Calculated properties

crystal	symmetry	system	method	remark	result
monoclinic C$_{18}$H$_8$N$_4$O$_2$	C2/m	uniaxially strained by -1% along [100]	r2SCAN+D3(BJ)	doubtful	effective mass of electrons 1.46 m_0
hexagonal TaMnGe	P$\bar{6}$2m	-	PBEsol	-	calculated bandgap energy 0.00 eV
rhombohedral HgIn$_4$P$_4$Te	R3m	-	MACE-MPA-0 (machine-learned potential)	-	mean atomic volume 28.4 Å3/atom
trigonal BaCaAg$_2$As$_2$	P$\bar{3}$m1	uniaxially strained by -0.75% along [11$\bar{2}$0]	evGW0@r2SCAN	-	calculated smallest direct gap 0.321 eV
cubic ScIr$_2$In	Fm$\bar{3}$m	-	LDA	-	DOS near E$_F$ (about ±0.2 eV) 0.176 states/eV per atom; Fermi velocity averaged over the Fermi surface 4.488 10⁵ m/s
monoclinic Cs$_4$CdZnSn$_2$	C2/m	-	revM06	-	calculated smallest direct gap 2.013 eV
trigonal Fe$_7$Co$_2$	P$\bar{3}$m1	+1% (0001) biaxial strain	PBEsol	-	DOS near E$_F$ (about ±0.2 eV) 0.619 states/eV per atom; spin polarization around the Fermi energy 9.25 %; highest spin magnetic moment among all atomic sites 2.557 Bohr magnetons; mean in-plane stress σ$_∥$ (positive = tensile) 4.288 GPa
tetragonal NiFe	P4$_2$/mmc	starting symmetry: Pmmm	HSE06	doubtful: it includes the strain energy of another functional's geometry	E$_f$ -0.17 eV/atom
monoclinic C$_8$H$_{10}$	P2$_1$/c	at 2 GPa	HSE06+D3	-	calculated bandgap energy 5.12 eV
tetragonal Al$_2$GeS	I$\bar{4}$2d	at 2 GPa	HSE06	-	relative change in volume ΔV/V$_0$ -2.707 %
orthorhombic aluminum tetraoxycarbide (Al$_4$CO$_4$)	Cmc2$_1$	-	HSE06+BSE	-	median ħω of optical transitions 8.539 eV
Cu3Ag2Sn	Amm2	+2.4% uniaxial strain along [100]	r2SCAN	-	unit cell dimension a 4.065 angstrom; unit-cell edge length b 4.004 angstrom; cell parameter along the c axis 11.29 angstrom; density ρ 9.488 g/cm3; avg. NN distance r$_{NN}$ 2.643 angstrom; shortest bond length from Cu to its first coordination sphere 2.595 angstrom
cubic CaSnS$_3$	Pm$\bar{3}$m	at 12 GPa	vdW-DF-cx	-	incompressibility 109 GPa
NaCa2Fe2N3	Cc	-	HSE06	-	calculated bandgap energy 1.75 eV
TiMnCoGa	F-43m	-1.6% biaxial strain in the (001) plane	PBEsol	-	DOS near E$_F$ (about ±0.2 eV) 1.052 states/eV per atom; Fermi velocity averaged over the Fermi surface 1.344 10⁵ m/s; spin polarization around the Fermi energy -88.53 %; highest spin magnetic moment among all atomic sites 0.896 Bohr magnetons; MAE per atom (> 0 for easy axis) -0.008 meV/atom; magnetocrystalline anisotropy energy density (positive for an easy axis) -0.112 MJ/m³
orthorhombic BaCu$_3$O$_4$	Cmmm	uniaxially strained by -1.5% along [100]	PBEsol	doubtful	calculated bandgap energy 0.00 eV